Compound & Space group & Functional & Remark & ΔE_mix vs. P21/c InOF and P21/c LuOF [meV/atom] \\
\hline
LuInO2F2 & Pc & r2SCAN50+SOC & doubtful: it includes the strain energy of another functional's geometry & 19.65 \\